Computed values

Within GGA-PBE, ordered W₀.₅Mo₀.₅O₃ in Cmm2 (uniaxially strained by +3% along [001]) (remark: doubtful) is found to have an effective mass of electrons of 0.37 m₀.

Within AM05, Ge1 Hf1 O4 in Pmmn is found to have an effective mass of electrons of 0.27 m₀.

Bi1 K1 O6 Sn2 in C2/m was studied in PBEsol+U, where its effective mass of electrons equals 0.37 m₀.

Within GGA-PBEsol, Mg2HgSeTe2 in P3m1 is found to have an effective mass of electrons of 0.08 m₀.

Within GLLB-SC, O2 Si1 in C2/c (uniaxially strained by -1.5% along [010]) is found to have an effective mass of electrons of 0.58 m₀. Measurements on O2 Si1 (amorphous) find an electron mass of 0.5 m_e (film, tunnelling effective mass, thermally grown thin oxide, Fowler-Nordheim tunnelling).

In1 Na1 O2 in R3̄m ((0001)-plane biaxial strain: +1.6%) was studied in revPBE+D3, where its effective mass of electrons equals 0.27 m₀.

Within TPSS, cotunnite-type SrH₂ in Pnma (-3.6% equibiaxial strain in (001), other strain components zero) is found to have an effective mass of electrons of 0.58 m₀.

Within GGA-PBEsol, As2 K1 Mg2 Na1 in P4mm (+3% equibiaxial strain in (100), other strain components zero) is found to have an effective mass of electrons of 0.11 m₀.

Within GGA-PBE, Li2 Nb1 O6 Ta1 in C2 (remark: doubtful) is found to have an effective mass of electrons of 4.18 m₀.

Mg1 Te3 Zn2 in Imm2 ((001)-plane biaxial strain: +2%) was studied in r²SCAN, where its effective mass of electrons equals 0.14 m₀.

ordered Hf₀.₅Zr₀.₅S₂ in C2/m (+1% equibiaxial strain in (100), other strain components zero) was studied in PBE+D3(BJ) (remark: doubtful), where its effective mass of electrons equals 0.62 m₀.

Within GGA-PBEsol, ordered Sc₀.₆In₀.₄N in R3̄m (+3% equibiaxial strain in (0001), other strain components zero) is found to have an effective mass of electrons of 0.64 m₀.

ordered Ge₀.₂₅Si₀.₇₅O₂ in C2 was studied in r²SCAN, where its effective mass of electrons equals 0.58 m₀.

Ge4 S2 Se1 Te1 in Pm ((001)-plane biaxial strain: +2%) was studied in GLLB-SC, where its effective mass of electrons equals 0.28 m₀.

Hf1 O9 Pb3 Ti2 in Cmmm was studied in GGA-PBE (remark: doubtful), where its effective mass of electrons equals 0.79 m₀.

Within GGA-PBEsol, Cu2ZnTiS4 in I-42m is found to have an effective mass of electrons of 1.08 m₀.

C3 Hf1 Si2 in P3m1 was studied in GGA-PBE (remark: doubtful), where its effective mass of electrons equals 0.68 m₀.

Sr2SnS4 in Ama2 was studied in GLLB-SC, where its effective mass of electrons equals 0.59 m₀.

Within GGA-PBEsol, orthorhombic Ta₃N₅ is found to have an effective mass of electrons of 0.38 m₀.

Within r²SCAN, Ga1 N2 Y1 in P4̄m2 is found to have an effective mass of electrons of 0.23 m₀.

Within LDA, Cl2 Ge1 I2 Pb1 in R3̄m is found to have an effective mass of electrons of 0.46 m₀.

Within GGA-PBE, F4 Mg1 Ni1 in Cmmm is found to have an effective mass of electrons of 2.12 m₀.

Within r²SCAN, CaBaHfZrO6 in Pm (+2% uniaxial strain along [100]) is found to have an effective mass of electrons of 0.71 m₀.

Within GGA-PBEsol, AuBS2 in I-42d is found to have an effective mass of electrons of 0.23 m₀.